Simulation summary

- dissociation of adsorbed CH3CH into adsorbed CH3C and H on Ru(10-11): optB88-vdW//rev-vdW-DF2 (remark: not checked against measurements) reaction energy (each species adsorbed separately) -0.88 eV
- the reaction CH3CH2C(O)CCCHCHCH* → CH3CH2C(O)CCCHCHC* + H* on Mo(321): r²SCAN+rVV10//rev-vdW-DF2 (remark: not checked against measurements) reaction energy (each species adsorbed separately) -0.61 eV